According to PBEsol+D3, Rb3BAs2(1 1 0) surface (space group C2/c, no. 15) (19.5 Å thick) has an electron affinity of 1.11 eV.
At the HSE level, the (100) surface of CuIrS2 (space group C2/m) (11.7 Å film) shows an electron affinity of 2.93 eV.
At the HISS level, MgAg2GeS4(1 0 0) surface (space group I-4, no. 82) (11.3 Å thick) shows an electron affinity of 4.34 eV.
At the BLYP level, the (010) surface of MgCdTe2 (space group Cm) (9.2 Å film) shows an electron affinity of 3.09 eV.
Experiment gives Al2O3 (phase not stated) an electron affinity of 1.92 eV. According to rVV10, Al2O3(0 1 0) surface (space group P2_1/c, no. 14) (6.0 Å thick) has an electron affinity of 3.92 eV.
At the r²SCAN level, RbLi2AcBi2(11-20) surface (space group P-3m1, no. 164) (7.3 Å thick) shows an electron affinity of 2.65 eV.
At the r2SCAN+rVV10+SOC level, a two-dimensional (2D) nanosheet of Li2TeI6 (space group R-3, no. 148) (1 monolayer) shows an electron affinity of 4.54 eV.
At the r2SCAN+rVV10 level, a two-dimensional (2D) nanosheet of LaBrI2 shows an electron affinity of 3.64 eV.
At the r2SCAN+D4 level, the (11-20) surface of CdZn2S3 (space group R3m) (7.8 Å film) shows an electron affinity of 3.66 eV.
According to GGA-PBEsol, RbLi2F3(1 0 0) surface (space group Immm, no. 71) (9.6 Å thick) has an electron affinity of 0.95 eV.
As measured, SnS (Pnma) has an electron affinity of 3.65 eV (single crystal, 300 K, XPS and IPES). At the HISS level, SnS(0 0 1) surface (space group P2_12_12_1, no. 19) (8.3 Å thick) shows an electron affinity of 3.54 eV.
According to LDA, a sheet of Pb2CdO2I2 (space group C2/m) (2 layers) has an electron affinity of 3.60 eV.
At the HSE level, the (11-20) surface of NaScS2 (space group R-3m) (3.7 Å film) shows an electron affinity of 2.58 eV.
According to HSE, the (110) surface of Cs2Zn2STe2 (space group C2/m) (8.2 Å film) has an electron affinity of 1.33 eV.
According to HLE17, SrSeO4(0 0 1) surface (space group I4_1/a, no. 88) (9.1 Å thick) has an electron affinity of 4.55 eV.
According to r²SCAN, the (11-20) surface of Rb4SSe (space group R-3m) (5.5 Å film) has an electron affinity of 1.12 eV.
According to WC, Sr3SSe2(0 1 0) surface (space group Immm, no. 71) (6.1 Å thick) has an electron affinity of 1.63 eV.
In experiments on ZnO (P63mc), the electron affinity is 4.17 eV (conduction band minimum relative to vacuum). At the WC level, the (110) surface of ZnO (space group I4/m) (11.6 Å film) shows an electron affinity of 4.41 eV.
According to r²SCAN, Eu2CN2Cl2(1 0 0) surface (space group C2/m, no. 12) (14.2 Å thick) has an electron affinity of 1.29 eV.
According to HSEsol, Cs2CuAuCl2Br4(1 0 0) surface (space group I4/mmm, no. 139) (14.9 Å thick) has an electron affinity of 4.99 eV.
According to GGA-PBEsol, NaAuO2(1 0 0) surface (space group Cmcm, no. 63) (3.6 Å thick) has an electron affinity of 3.15 eV.
At the r²SCAN level, MgSO4(1 0 0) surface (space group I-4, no. 82) (5.2 Å thick) shows an electron affinity of 2.24 eV.
At the GGA-PBEsol level, a (11-20)-oriented slab of Gd2O3 (about 7 Å thick, with scandium in place of the outermost gadolinium) shows an electron affinity of 2.33 eV.
At the r2SCAN+D3(BJ)-ATM level, the (001) surface of RbSb2Se4 (space group P-1) (9.3 Å film) shows an electron affinity of 3.34 eV.